Q: What does r2SCAN give for the bismuth magnesium sulfide Bi2MgS4 (C2/m, monoclinic)?
A: The elastic constant C44 is 1.5 GPa, the elastic constant C55 is 25.0 GPa, the elastic constant C66 is 32.1 GPa, the elastic constant C15 is -2.2 GPa, the elastic constant C25 is 2.1 GPa and the elastic constant C35 is 1.0 GPa.

Q: What does r2SCAN give for HfZr4Co5 (P4/mmm)?
A: The elastic constant C11 is 236 GPa, the elastic constant C12 is 86.6 GPa, the elastic constant C13 is 86.5 GPa, the elastic constant C33 is 237 GPa, the elastic constant C44 is 67.8 GPa and the elastic constant C66 is 68.3 GPa.

Q: What does r2SCAN+rVV10 give for the barium dysprosium copper telluride BaDyCuTe3 (Cmcm, orthorhombic)?
A: The elastic constant C44 is 8.9 GPa, the elastic constant C55 is 25.0 GPa and the elastic constant C66 is 36.1 GPa.

Task: estimate the r2SCAN result for intermetallic Sc4RuAl3 (P4/mmm, tetragonal).
Answer: elastic constant C11 157 GPa, elastic constant C12 67.9 GPa, elastic constant C13 77.6 GPa, elastic constant C33 107 GPa, elastic constant C44 88.7 GPa and elastic constant C66 90.8 GPa

Task: estimate the r2SCAN result for the lanthanum indium germanide La2In3Ge2 (C2/m, monoclinic).
Answer: elastic constant C11 119 GPa, elastic constant C12 39.4 GPa, elastic constant C13 32.7 GPa, elastic constant C22 103 GPa, elastic constant C23 46.1 GPa and elastic constant C33 95.4 GPa

Q: What does r2SCAN give for the scandium rhodium germanide ScRhGe (Pnma, orthorhombic)?
A: The elastic constant C44 is 76.4 GPa, the elastic constant C55 is 68.4 GPa and the elastic constant C66 is 75.5 GPa.

Q: What does r2SCAN+U give for thortveitite-type dimanganese diphosphate?
A: The elastic constant C46 is 2.7 GPa.

Task: estimate the r2SCAN result for the zinc manganese nitride Zn2MnN3 (Cmc2_1, orthorhombic).
Answer: elastic constant C44 64.1 GPa, elastic constant C55 62.7 GPa and elastic constant C66 69.6 GPa

Q: What does r2SCAN+U give for CrAgOF4 (P-1, triclinic)?
A: The elastic constant C24 is -0.8 GPa, the elastic constant C25 is 1.0 GPa, the elastic constant C26 is -8.0 GPa, the elastic constant C34 is 4.4 GPa, the elastic constant C35 is 8.8 GPa and the elastic constant C36 is -5.2 GPa.

Q: What does r2SCAN+U give for VWO4 (Pna21)?
A: The elastic constant C44 is 143 GPa, the elastic constant C55 is 200 GPa and the elastic constant C66 is 95.3 GPa.

Q: What does r2SCAN+rVV10 give for C7H8Cl3N4ORe (P-1)?
A: The elastic constant C24 is -1.6 GPa, the elastic constant C25 is -1.1 GPa, the elastic constant C26 is -2.6 GPa, the elastic constant C34 is -0.6 GPa, the elastic constant C35 is 2.3 GPa and the elastic constant C36 is 2.9 GPa.

Q: What does r2SCAN give for intermetallic Sc5Rh4Pt (P4/mmm, tetragonal)?
A: The elastic constant C11 is 202 GPa, the elastic constant C12 is 132 GPa, the elastic constant C13 is 121 GPa, the elastic constant C33 is 206 GPa, the elastic constant C44 is 56.0 GPa and the elastic constant C66 is 59.9 GPa.

Task: estimate the r2SCAN result for the calcium tin germanide Ca6Sn2Ge (P-62m, hexagonal).
Answer: elastic constant C11 70.2 GPa, elastic constant C12 25.6 GPa, elastic constant C13 19.2 GPa, elastic constant C33 71.0 GPa and elastic constant C44 30.2 GPa

Task: estimate the r2SCAN result for palladium monoselenide (PdSe) (R3m, rhombohedral).
Answer: elastic constant C11 154 GPa, elastic constant C12 69.0 GPa, elastic constant C13 79.0 GPa, elastic constant C33 153 GPa, elastic constant C44 25.2 GPa and elastic constant C14 -2.8 GPa

Q: What does r2SCAN give for the hafnium nickel boride HfNi5B2 (Immm, orthorhombic)?
A: The elastic constant C11 is 336 GPa, the elastic constant C12 is 178 GPa, the elastic constant C13 is 206 GPa, the elastic constant C22 is 441 GPa, the elastic constant C23 is 144 GPa and the elastic constant C33 is 372 GPa.

Task: estimate the r2SCAN result for Sc6SiSe5 (C2/m, monoclinic).
Answer: elastic constant C46 17.2 GPa

Q: What does r2SCAN give for Sc3TaPd12 (P4/mmm)?
A: The elastic constant C11 is 254 GPa, the elastic constant C12 is 132 GPa, the elastic constant C13 is 135 GPa, the elastic constant C33 is 249 GPa, the elastic constant C44 is 98.9 GPa and the elastic constant C66 is 104 GPa.

Q: What does r2SCAN give for intermetallic ScRhZn11 (C2/m, monoclinic)?
A: The elastic constant C11 is 168 GPa, the elastic constant C12 is 72.4 GPa, the elastic constant C13 is 70.8 GPa, the elastic constant C22 is 150 GPa, the elastic constant C23 is 93.2 GPa and the elastic constant C33 is 161 GPa.

Task: estimate the r2SCAN result for intermetallic NbV3Mo (C2/m, monoclinic).
Answer: elastic constant C11 209 GPa, elastic constant C12 140 GPa, elastic constant C13 167 GPa, elastic constant C22 201 GPa, elastic constant C23 142 GPa and elastic constant C33 202 GPa

Q: What does r2SCAN+rVV10 give for PtRu2N10H30Cl10 (C2/m, monoclinic)?
A: The elastic constant C11 is 29.6 GPa, the elastic constant C12 is 13.5 GPa, the elastic constant C13 is 12.9 GPa, the elastic constant C22 is 32.9 GPa, the elastic constant C23 is 15.1 GPa and the elastic constant C33 is 41.3 GPa.

Q: What does r2SCAN give for the zirconium iron silicide Zr2Fe3Si (P6_3/mmc, hexagonal)?
A: The elastic constant C11 is 314 GPa, the elastic constant C12 is 81.9 GPa, the elastic constant C13 is 59.7 GPa, the elastic constant C33 is 284 GPa and the elastic constant C44 is 78.0 GPa.

Task: estimate the r2SCAN+U result for Ni3VO8As (C2/m, monoclinic).
Answer: elastic constant C46 0.6 GPa

Q: What does r2SCAN give for the erbium platinum fluoride ErPtF7 (P2_1/c, monoclinic)?
A: The elastic constant C44 is 58.5 GPa, the elastic constant C55 is 53.9 GPa, the elastic constant C66 is 42.8 GPa, the elastic constant C15 is 24.3 GPa, the elastic constant C25 is -20.1 GPa and the elastic constant C35 is -2.5 GPa.

Task: estimate the r2SCAN result for intermetallic BaMgInSn2 (I-4m2, tetragonal).
Answer: elastic constant C11 66.6 GPa, elastic constant C12 19.6 GPa, elastic constant C13 32.3 GPa, elastic constant C33 56.1 GPa, elastic constant C44 9.3 GPa and elastic constant C66 19.8 GPa

Q: What does r2SCAN give for KErW2O8 (C2/c)?
A: The elastic constant C11 is 139 GPa, the elastic constant C12 is 63.5 GPa, the elastic constant C13 is 79.2 GPa, the elastic constant C22 is 186 GPa, the elastic constant C23 is 94.9 GPa and the elastic constant C33 is 183 GPa.

Task: estimate the r2SCAN result for intermetallic Fe2Rh4ZnAl (P4/mmm, tetragonal).
Answer: elastic constant C11 376 GPa, elastic constant C12 118 GPa, elastic constant C13 156 GPa, elastic constant C33 335 GPa, elastic constant C44 129 GPa and elastic constant C66 90.3 GPa

Task: estimate the r2SCAN result for intermetallic HfRhCu (Cmcm, orthorhombic).
Answer: elastic constant C11 252 GPa, elastic constant C12 141 GPa, elastic constant C13 150 GPa, elastic constant C22 235 GPa, elastic constant C23 141 GPa and elastic constant C33 255 GPa

Q: What does r2SCAN give for intermetallic LaMg4Ag (Pmma, orthorhombic)?
A: The elastic constant C44 is 30.5 GPa, the elastic constant C55 is 26.8 GPa and the elastic constant C66 is 48.0 GPa.

Task: estimate the r2SCAN+rVV10 result for In2SiSeS2 (P-1, triclinic).
Answer: elastic constant C11 37.5 GPa, elastic constant C12 8.4 GPa, elastic constant C13 10.9 GPa, elastic constant C22 40.4 GPa, elastic constant C23 8.5 GPa and elastic constant C33 43.6 GPa

Task: estimate the r2SCAN result for intermetallic Y3Ni2In4 (P-6, hexagonal).
Answer: elastic constant C11 139 GPa, elastic constant C12 43.7 GPa, elastic constant C13 68.6 GPa, elastic constant C33 102 GPa and elastic constant C44 69.2 GPa

Q: What does r2SCAN give for MnIr4 (I4/m)?
A: The elastic constant C16 is -35.2 GPa.

Q: What does r2SCAN give for the lanthanum copper selenide LaCuSe2 (P2_1/c, monoclinic)?
A: The elastic constant C46 is -3.7 GPa.